Computed values

According to r2SCAN, Al3Ni4Si (R3, rhombohedral) has a density of 6.10 g/cm³, an energy above competing phases of 0 meV/atom, a cohesive energy of 4.89 eV/atom and a states at Fermi level of 0.24 per eV per atom.
At the r2SCAN level, AlO3Sc (R3m, rhombohedral) shows a density of 3.84 g/cm³, an energy above competing phases of 49 meV/atom and a cohesive energy of 6.76 eV/atom. Measurements on AlO3Sc (perovskite, Pnma) find a density of 4.28 g/cm³.
According to r2SCAN, tetragonal Mo2B (I4/mcm) has a density of 9.24 g/cm³, an energy above competing phases of 24 meV/atom, a cohesive energy of 6.14 eV/atom and a states at Fermi level of 0.66 per eV per atom. When Mo2B (I4/mcm) is measured, the density is 9.31 g/cm³ (X-ray density).
According to r2SCAN, Cs2O3Ti (Cmcm, orthorhombic) has a density of 4.28 g/cm³, an energy above competing phases of 13 meV/atom and a cohesive energy of 5.03 eV/atom.
At the r2SCAN level, BiMgSbO6 (P42nm) shows a density of 6.96 g/cm³, an energy above competing phases of 13 meV/atom and a cohesive energy of 4.29 eV/atom.
According to r2SCAN, PbPt2Sn (P-6m2, hexagonal) has a density of 13.99 g/cm³, an energy above competing phases of 25 meV/atom, a cohesive energy of 4.80 eV/atom and a states at Fermi level of 0.39 per eV per atom.
At the r2SCAN level, tetragonal BaCN2 shows a density of 4.51 g/cm³, an energy above competing phases of -444 meV/atom and a cohesive energy of 5.75 eV/atom. As measured, BaCN2 (orthorhombic, Pn21a or Pnma) has a density of 3.11 g/cm³ (single crystal, X-ray density, X-ray diffraction).
According to r2SCAN+rVV10, InNZr2 MAX phase has a density of 7.46 g/cm³, an energy above competing phases of -15 meV/atom, a cohesive energy of 6.12 eV/atom and a states at Fermi level of 0.40 per eV per atom. Measurements on it find a density of 7.53 g/cm³ (theoretical density from lattice parameters).
According to r2SCAN, LaNi4Cd (P63mc) has a density of 8.85 g/cm³, an energy above competing phases of 75 meV/atom, a cohesive energy of 4.11 eV/atom and a states at Fermi level of 0.73 per eV per atom.
According to r2SCAN+rVV10, F8SnTh (Pm, monoclinic) has a density of 5.35 g/cm³, an energy above competing phases of 61 meV/atom and a cohesive energy of 5.19 eV/atom.
According to r2SCAN, As2NiPr (I-4m2, tetragonal) has a density of 7.26 g/cm³, an energy above competing phases of 36 meV/atom and a states at Fermi level of 0.35 per eV per atom.
According to r2SCAN, Sr2GaTaO6 (I4/m) has a density of 7.07 g/cm³, an energy above competing phases of -35 meV/atom and a cohesive energy of 6.19 eV/atom.
According to r2SCAN+U, KBaNiF7 (P21/m) has a density of 4.03 g/cm³ and an energy above competing phases of 37 meV/atom.
According to r2SCAN+rVV10, layered perovskite NaO4TiY (P-421m, tetragonal) has a density of 4.29 g/cm³, an energy above competing phases of 13 meV/atom and a cohesive energy of 6.43 eV/atom.
At the r2SCAN level, KNa5O3 (P4/nmm, tetragonal) shows a density of 2.55 g/cm³, an energy above competing phases of 3 meV/atom and a cohesive energy of 2.96 eV/atom.
According to r2SCAN+U, Ruddlesden-Popper FeO4Sr2 has a density of 5.30 g/cm³, an energy above competing phases of -21 meV/atom and a states at Fermi level of 0.09 per eV per atom.
At the r2SCAN level, LiMo2Na3O8 (R-3m, rhombohedral) shows a density of 3.70 g/cm³ and a cohesive energy of 5.01 eV/atom.
At the r2SCAN level, Li4O4S2 (I41/amd, tetragonal) shows a density of 1.91 g/cm³ and a cohesive energy of 4.15 eV/atom.
According to r2SCAN+rVV10, wolframite-type MgMoO4 has a density of 4.73 g/cm³, an energy above competing phases of -76 meV/atom and a cohesive energy of 5.73 eV/atom.
According to r2SCAN, Pd4S (P-421c) has a density of 10.20 g/cm³, an energy above competing phases of -2 meV/atom, a cohesive energy of 4.09 eV/atom and a states at Fermi level of 0.49 per eV per atom. Experiment gives it a density of 10.27 g/cm³ (single crystal, 298 K).
According to r2SCAN, Ba2H6Ru (Fm-3m, cubic) has a density of 4.89 g/cm³, an energy above competing phases of -191 meV/atom and a cohesive energy of 3.38 eV/atom.
According to r2SCAN+rVV10, BaAgSb (P63/mmc) has a density of 6.52 g/cm³, an energy above competing phases of -107 meV/atom and a cohesive energy of 3.66 eV/atom.
At the HSE06 level, LiTm2AsS2 (P-3m1) shows a density of 6.36 g/cm³.
According to r2SCAN, GeNiTi (Pnma, orthorhombic) has a density of 7.23 g/cm³, an energy above competing phases of 48 meV/atom, a cohesive energy of 5.11 eV/atom and a states at Fermi level of 0.12 per eV per atom. Experiment gives it a density of 7.11 g/cm³ (NiTiSi type, 293 K, X-ray density, X-ray diffraction).
According to r2SCAN, GaGeNZr2 (P3m1, trigonal) has a density of 6.98 g/cm³, a cohesive energy of 5.52 eV/atom and a states at Fermi level of 0.296 per eV per atom.
According to r2SCAN, La3ThN4 (R3m) has a density of 8.01 g/cm³, a cohesive energy of 6.21 eV/atom and a states at Fermi level of 0.225 per eV per atom.
At the r2SCAN level, Ba2Pd4SrY (Pmm2, orthorhombic) shows a density of 6.56 g/cm³, a cohesive energy of 3.92 eV/atom and a states at Fermi level of 0.46 per eV per atom.
At the r2SCAN level, ErPt (Pnma, orthorhombic) shows a density of 14.21 g/cm³, an energy above competing phases of -92 meV/atom and a states at Fermi level of 0.52 per eV per atom.
According to PBE, Be3Fe (Pm-3m, cubic) has a density of 4.03 g/cm³, an energy above competing phases of 3 meV/atom, a cohesive energy of 4.23 eV/atom and a states at Fermi level of 0.28 per eV per atom.
At the PBE level, Au2Sr (Imma, orthorhombic) shows a density of 10.47 g/cm³, an energy above competing phases of -97 meV/atom, a cohesive energy of 3.31 eV/atom and a states at Fermi level of 0.30 per eV per atom.
At the r2SCAN+rVV10 level, Cd(OH)2·2H2O (C2/m, monoclinic) shows a density of 3.35 g/cm³ and a cohesive energy of 3.55 eV/atom.
At the r2SCAN level, Ge3NiTb (Cmmm, orthorhombic) shows a density of 8.08 g/cm³, an energy above competing phases of -11 meV/atom and a states at Fermi level of 0.25 per eV per atom.